compound  system  functional  net spin on the atom (in its Voronoi cell) [electrons]
beta-Si3N4  Fe at an interstitial site (Fe_i), charge 0, spin 1, about S6 symmetry, nucleus: Si with 4 N at 1.73 to 1.74 Å, 4.53 Å from the atom with the most spin, mean of 6 alike  r2SCAN on HSE06 geometries  -0.002